First-principles data

| compound | space group | system | theory | result |
|---|---|---|---|---|
| Cs<sub>2</sub>PbSnCl<sub>6</sub> | P4/mmm | - | HSEsol | theoretical electronic band gap 2.08 eV |
| Ba<sub>2</sub>ZrTiO<sub>6</sub> | Fm-3m | O-site N, 1 of 24 replaced | r2SCAN | substitution energy 5.67 eV |